First-principles data

Within BEEF-vdW, bcc Ta is found to have an incompressibility of 197 GPa. In experiments on it, the bulk modulus is 200 GPa (300 K).
Within r²SCAN, Ga4Al2As3P3 (space group No. 156) is found to have an incompressibility of 81 GPa.